Calculated properties

## Co1 In2(100) slab (Fddd, No. 70), 3.9-Å-thick slab
r2SCAN results
work function: 4.2 eV

## RbLi2BiCl6 (R-3)
PBEsol results
lattice constant a: 6.568 Å
lattice constant c: 23.52 Å
density: 2.953 g/cm³
mean distance to the nearest neighbour: 2.628 Å
shortest distance between two atoms: 2.538 Å